DFT results

We ran rVV10 on CoMg3In (space group P4/mmm) (remark: doubtful: the cell and its end members may not have kept one structure) and found that its energy of mixing ΔE_mix (reference states: CoIn4 and CoMg4, both in space group Pm-3m) is -38.15 meV per atom.